First-principles data

* Sr₂P (space group I4₁/amd, #141): r2SCAN+SOC density of electronic states g(E) within roughly 0.2 eV on either side of the Fermi level 0.779 states/eV per atom